Computed values

Within DFT-r2SCAN, La2CrO2Se2 [P-1, No. 2] is found to have a m* of holes at 3° from the a-axis of 1.1 m0, a m*h (19° off [01−1]) of 12 m0 and a m*h (12° off [1−1−1]) of 16 m0.
Within r²SCAN+rVV10, Na5AsS4Cl2 [Amm2] is found to have a hole effective mass along the b axis of 0.85 m0, a hole effective mass along c of 2.5 m0 and a mh* along a of 26 m0.
Within r²SCAN+U+rVV10, K2MnGeCl6 [P-1, No. 2] is found to have a m*h (26° off [011]) of 0.86 m0, a mh* (3° from b) of 1.5 m0 and a hole eff. mass (2° from bc-plane normal) of 5.7 m0.
CaBiVO5 [P-1] was studied in DFT-r2SCAN, where its mh* (19° from b) equals 1.4 m0, its m*h (5° off [1−11]) equals 3.1 m0 and its m*h (18° off [10−1]) equals 20 m0.
Within DFT-r2SCAN, Rb3GdF6 [C2/m, No. 12] is found to have a hole eff. mass (5° from bc-plane normal) of 16 m0, a hole effective mass mh* at 5° from [001] of 39 m0 and a hole effective mass along the b axis of 40 m0.
Cs2InAlSe4 [C2, No. 5] was studied in r²SCAN+rVV10, where its hole eff. mass (4° from bc-plane normal) equals 1.4 m0, its hole effective mass mh* at 4° from [001] equals 1.8 m0 and its hole effective mass along the b axis equals 8.9 m0.
Within DFT-r2SCAN, hexagonal WSi2 [P6222, No. 180] is found to have an effective hole mass parallel to the ab plane of 0.54 m0 and a hole effective mass along c of 0.40 m0.
Cs3Pa2UAs6 [C2/m, No. 12] was studied in r²SCAN+rVV10, where its mh* along a equals 1.4 m0, its hole effective mass along the b axis equals 1.8 m0 and its out-of-plane hole effective mass (⊥ ab) equals 9.0 m0.
TaOBr2Cl [C2/m] was studied in r²SCAN+rVV10, where its hole effective mass along the b axis equals 0.91 m0, its m* of holes at 9° from the a-axis equals 11 m0 and its hole effective mass at 9 degrees from the direction perpendicular to the ab plane equals 46 m0.
NdGaGe2O7 [P21/c] was studied in DFT-r2SCAN, where its mh* along a equals 1.9 m0, its hole effective mass along the b axis equals 5.9 m0 and its out-of-plane hole effective mass (⊥ ab) equals 39 m0.
C8H5F3N2 [P32, No. 145] was studied in r²SCAN+rVV10, where its hole effective mass along c equals 2.1 m0.
Within r²SCAN+rVV10, KNH2 [P21/m, No. 11] is found to have a mh* along a of 0.78 m0 and a hole effective mass along the b axis of 3.6 m0.
Within DFT-r2SCAN, BiPd2F11 [I4/mcm] is found to have an effective hole mass parallel to the ab plane of 2.5 m0 and a hole effective mass along c of 17 m0.
Within r²SCAN+rVV10, C30H32N2 [P-1] is found to have a m* of holes at 4° from the a-axis of 27 m0.
Within r²SCAN+U+rVV10, TlMn2In2Cl7 [C2/m, No. 12] is found to have a mh* along a of 1.3 m0 and a hole effective mass along the b axis of 1.5 m0.
Sc2AlCrS6 [R3, No. 146] was studied in DFT-r2SCAN, where its effective hole mass parallel to the ab plane equals 1.3 m0 and its hole effective mass along c equals 0.52 m0.